Simulation summary

zinc blende MgSe (F$\bar{4}$3m), -0.75% (110) biaxial strain by PBE0 -> calculated energy band gap 4.29 eV; vs measured: unstrained MgSe (zinc blende, F-43m): band gap = 4.05 eV (300 K)
monoclinic ordered MoSe$_{0.5}$Te$_{1.5}$ (Pm), uniaxially strained by -3% along [100] by r2SCAN+D3(BJ) -> V/N 24.8 Å3/atom
monoclinic Hg5 Ir2 (C2/m) by GGA-PBEsol (remark: without LO-TO splitting) -> maximum zone-center phonon frequency (no LO-TO splitting) 179 1/cm
hexagonal Hf2 N2 Se1 (P6$_3$/mmc), (0001) biaxial strain, ε$_∥$ = +1.5%, ε$_⊥$ = 0 by HSE -> mean NN distance 2.302 Å, d$_{min}$(N–first shell) 2.147 Å, first-shell N bond distance (max.) 2.158 Å